First-principles data

Task: estimate the HSE06-D3(BJ)//r²SCAN+rVV10 result for the reaction [C6H4N3]* + MoO2Cl2 → Cl* + [C6H4N3]MoO2Cl at a full inhibitor layer of benzotriazole (bound by benzotriazole + OH* → C6H4N3* + H2O; 3.6 per nm²) on amorphous Al<sub>2</sub>O<sub>3</sub> with 7.2×10¹⁴ OH/cm² (simulation cell cross-section 1.11 nm²) (remark: not checked against measurements; one patch of a glass that a learned potential made; the slab has a lower form).
Answer: E(adsorbed products) − E(separated reactants) -0.30 eV and energy of the separated products relative to the separated reactants 0.84 eV

Task: estimate the r²SCAN+rVV10 result for Co_Pt point defect in suspended monolayer 1T-PtSe<sub>2</sub> (remark: a lower bound, as the guest's own compounds aren't counted; not checked against measurements).
Answer: uncharged-defect formation energy (Pt-rich, μ_Co from bulk hcp Co) 0.94 eV and uncharged-defect formation energy (Se-rich, μ_Co from bulk hcp Co) -0.12 eV

Task: estimate the scalar-relativistic r²SCAN result for the Na–Ni pair (neutral atoms, isolated) (lowest state found, referenced to the free atoms) (remark: not checked against measurements).
Answer: energy relative to the separated atoms at R = 1 Å 46.97 eV, energy relative to the separated atoms at R = 1.1 Å 28.33 eV, energy relative to the separated atoms at R = 1.2 Å 17.25 eV, energy relative to the separated atoms at R = 1.3 Å 10.65 eV, energy relative to the separated atoms at R = 1.4 Å 6.661 eV and energy relative to the separated atoms at R = 1.5 Å 4.185 eV

Task: estimate the r²SCAN+rVV10 result for the reaction Si-N + NH3 → Si-NH2 + H-N of one molecule with one Si-N bond in SiBCN (amorphous, 8 at% H, model formula Si<sub>28</sub>B<sub>24</sub>N<sub>54</sub>C<sub>8</sub>H<sub>10</sub>) (at one 1.71 Å bond picked for a low transition state, with the attacked Si bonded to 2 N and 1 C, and the leaving N to 3 Si at angles of 112° and 114° to the bond, with the molecule beside it, before it reacts) (remark: the glass is a bond-switching model).
Answer: partial charge of the attacked silicon from Bader analysis 2.98 e, partial charge (Bader) on the leaving N -2.30 e, Bader charge of the nitrogen from the molecule -1.49 e and Bader charge of the transferred hydrogen 0.44 e